Simulation summary

r²SCAN predicts that P substituting for Ni at the Σ5 (310)[001] symmetric tilt grain boundary in CsCl-type NiAl (substituting for Ni 2.0 Å from the boundary plane, one solute atom per 0.78 nm²) (remark: not checked against measurements) has a segregation energy from a substitutional site in bulk NiAl (negative if bound) of -0.57 eV.